{"formula": "Tl₂CeAg₂S₄", "sg": "C2/m", "xc": "AMSET (on HSE06's bands)", "electron drift mobility in the photodiode [cm²/Vs]": 0.4, "mobility μp of holes in the photodiode material [cm²/Vs]": 3.5}
{"formula": "P₂Se₃", "sg": "P2₁/c", "xc": "AMSET (on r2SCAN's bands)", "electron drift mobility in the photodiode [cm²/Vs]": 31.3, "mobility μp of holes in the photodiode material [cm²/Vs]": 16.3}
{"formula": "RaNiO₂", "sg": "Cmcm", "xc": "AMSET (on r2SCAN+U's bands)", "electron drift mobility in the photodiode [cm²/Vs]": 2.3, "mobility μp of holes in the photodiode material [cm²/Vs]": 2.0}
{"formula": "FeAsS", "sg": "P2₁/c", "case": "wavelength: 850, thickness: 2000, diameter: 20, bias: 3, gap: HSE06, bands: semilocal", "xc": "AMSET (on r2SCAN's bands)", "electron drift mobility in the photodiode [cm²/Vs]": 23.5, "mobility μp of holes in the photodiode material [cm²/Vs]": 27.8}
{"formula": "Mg3CdO4", "sg": "Cm", "xc": "AMSET (on r2SCAN's bands)", "electron drift mobility in the photodiode [cm²/Vs]": 113.3, "mobility μp of holes in the photodiode material [cm²/Vs]": 3.4}
{"formula": "Dy₂Se₃", "sg": "Pnma", "xc": "AMSET (on r2SCAN's bands)", "electron drift mobility in the photodiode [cm²/Vs]": 61.7, "mobility μp of holes in the photodiode material [cm²/Vs]": 29.8}
{"formula": "LaPO₄", "sg": "P2₁/c", "case": "wavelength: 193, thickness: 1000, diameter: 30, bias: 2, gap: HSE06, bands: hse06", "xc": "AMSET (on HSE06's bands)", "electron drift mobility in the photodiode [cm²/Vs]": 1.2, "mobility μp of holes in the photodiode material [cm²/Vs]": 1.6}
{"formula": "wolframite-type MgWO4", "sg": "P2/c", "xc": "AMSET (on r2SCAN's bands)", "electron drift mobility in the photodiode [cm²/Vs]": 6.2, "mobility μp of holes in the photodiode material [cm²/Vs]": 6.2}
{"formula": "monoclinic Dy2O3", "sg": "C2/m", "xc": "AMSET (on r2SCAN's bands)", "electron drift mobility in the photodiode [cm²/Vs]": 13.7, "mobility μp of holes in the photodiode material [cm²/Vs]": 2.8}
{"formula": "Ag4Bi2O5", "sg": "Pnna", "xc": "AMSET (on r2SCAN's bands)", "electron drift mobility in the photodiode [cm²/Vs]": 6.1, "mobility μp of holes in the photodiode material [cm²/Vs]": 2.6}
{"formula": "Nb₃SBr₆Cl", "sg": "P3m1", "xc": "AMSET (on r2SCAN's bands)", "electron drift mobility in the photodiode [cm²/Vs]": 3.5, "mobility μp of holes in the photodiode material [cm²/Vs]": 1.4}
{"formula": "CuGa₂AsS₂", "sg": "I-4m2", "xc": "AMSET (on r2SCAN's bands)", "electron drift mobility in the photodiode [cm²/Vs]": 1156.4, "mobility μp of holes in the photodiode material [cm²/Vs]": 93.4}
{"formula": "AgBiOTe", "sg": "P4/nmm", "xc": "AMSET (on r2SCAN's bands)", "electron drift mobility in the photodiode [cm²/Vs]": 249.8, "mobility μp of holes in the photodiode material [cm²/Vs]": 58.5}
{"formula": "NaLiTe", "sg": "Pnma", "case": "wavelength: 230, thickness: 2000, diameter: 80, bias: 5, gap: HSE06, bands: semilocal", "xc": "AMSET (on r2SCAN's bands)", "electron drift mobility in the photodiode [cm²/Vs]": 27.0, "mobility μp of holes in the photodiode material [cm²/Vs]": 13.9}
{"formula": "Al₃BC₃", "sg": "P6₃/mmc", "xc": "AMSET (on r2SCAN's bands)", "electron drift mobility in the photodiode [cm²/Vs]": 124.7, "mobility μp of holes in the photodiode material [cm²/Vs]": 46.6}
{"formula": "cinnabar (HgS)", "sg": "P3₂21", "xc": "AMSET (on r2SCAN's bands)", "electron drift mobility in the photodiode [cm²/Vs]": 25.3, "mobility μp of holes in the photodiode material [cm²/Vs]": 4.9}
{"formula": "InSe₂", "sg": "C2/m", "xc": "AMSET (on HSE06's bands)", "electron drift mobility in the photodiode [cm²/Vs]": 268.5, "mobility μp of holes in the photodiode material [cm²/Vs]": 51.8}
{"formula": "hexagonal YGaO3", "sg": "P63cm", "xc": "AMSET (on r2SCAN's bands)", "electron drift mobility in the photodiode [cm²/Vs]": 144.0, "mobility μp of holes in the photodiode material [cm²/Vs]": 8.6}
{"formula": "RbDyO2", "sg": "R-3m", "xc": "AMSET (on r2SCAN's bands)", "electron drift mobility in the photodiode [cm²/Vs]": 32.5, "mobility μp of holes in the photodiode material [cm²/Vs]": 4.3}
{"formula": "orthorhombic LaGaO₃", "sg": "Pnma", "xc": "AMSET (on r2SCAN's bands)", "electron drift mobility in the photodiode [cm²/Vs]": 75.8, "mobility μp of holes in the photodiode material [cm²/Vs]": 7.1}
{"formula": "AgZn₂GaSe₄", "sg": "I-42m", "xc": "AMSET (on HSE06's bands)", "electron drift mobility in the photodiode [cm²/Vs]": 505.3, "mobility μp of holes in the photodiode material [cm²/Vs]": 38.9}
{"formula": "beta-Ge3N4", "sg": "P63/m", "xc": "AMSET (on r2SCAN's bands)", "electron drift mobility in the photodiode [cm²/Vs]": 386.6, "mobility μp of holes in the photodiode material [cm²/Vs]": 11.7}
{"formula": "Ba3Al2P4", "sg": "Pnma", "xc": "AMSET (on r2SCAN's bands)", "electron drift mobility in the photodiode [cm²/Vs]": 11.2, "mobility μp of holes in the photodiode material [cm²/Vs]": 6.9}
{"formula": "monoclinic Li₂SnO₃", "sg": "C2/c", "xc": "AMSET (on r2SCAN's bands)", "electron drift mobility in the photodiode [cm²/Vs]": 59.4, "mobility μp of holes in the photodiode material [cm²/Vs]": 4.2}
{"formula": "GeO₂", "sg": "Pa-3", "xc": "AMSET (on r2SCAN's bands)", "electron drift mobility in the photodiode [cm²/Vs]": 554.2, "mobility μp of holes in the photodiode material [cm²/Vs]": 10.8}
{"formula": "BaLaCuTe₃", "sg": "Pnma", "xc": "AMSET (on r2SCAN's bands)", "electron drift mobility in the photodiode [cm²/Vs]": 25.7, "mobility μp of holes in the photodiode material [cm²/Vs]": 18.6}
{"formula": "InSbS₃", "sg": "Pnma", "xc": "AMSET (on r2SCAN's bands)", "electron drift mobility in the photodiode [cm²/Vs]": 33.5, "mobility μp of holes in the photodiode material [cm²/Vs]": 6.8}
{"formula": "γ-Y₂Si₂O₇", "sg": "P2₁/c", "xc": "AMSET (on r2SCAN's bands)", "electron drift mobility in the photodiode [cm²/Vs]": 41.0, "mobility μp of holes in the photodiode material [cm²/Vs]": 3.3}
{"formula": "Dy₉Al₅S₂₁", "sg": "R3", "xc": "AMSET (on r2SCAN's bands)", "electron drift mobility in the photodiode [cm²/Vs]": 8.0, "mobility μp of holes in the photodiode material [cm²/Vs]": 14.1}
{"formula": "ordered Hg₀.₇₅Zn₀.₂₅S", "sg": "P-43m", "case": "wavelength: 355, thickness: 2000, diameter: 50, bias: 3, gap: HSE06, bands: hse06", "xc": "AMSET (on HSE06's bands)", "electron drift mobility in the photodiode [cm²/Vs]": 314.5, "mobility μp of holes in the photodiode material [cm²/Vs]": 11.1}
{"formula": "arsenopyrite-type RuAsS", "xc": "AMSET (on r2SCAN's bands)", "electron drift mobility in the photodiode [cm²/Vs]": 58.1, "mobility μp of holes in the photodiode material [cm²/Vs]": 61.0}
{"formula": "SnSe₂", "sg": "P2₁/c", "xc": "AMSET (on r2SCAN's bands)", "electron drift mobility in the photodiode [cm²/Vs]": 81.9, "mobility μp of holes in the photodiode material [cm²/Vs]": 2.4}